{"formula": "tetragonal In1 Rh3 Zn2", "sg": "P4/mmm", "xc": "r²SCAN", "bulk modulus [GPa]": 188}